{"compound": "VNiSi (110) surface", "space_group": "F4̄3m", "system": "slab thickness = 9.6 Å", "method": "DFT (PBEsol)", "surface energy [J/m²]": 2.18}
{"compound": "MgZnO2", "space_group": "Pmc21", "system": "(010) surface, 11.4 Å film", "method": "rigid-ion Morse (force field)", "surface energy [J/m²]": 1.23}
{"compound": "θ-Al₂Cu (100) surface", "system": "slab thickness = 9.1 Å", "method": "EAM (force field)", "surface energy [J/m²]": 1.31}
{"compound": "TaTiRu2", "space_group": "P4/mmm", "system": "(110) surface, 8.8 Å film", "method": "DFT (PBE)", "surface energy [J/m²]": 2.23}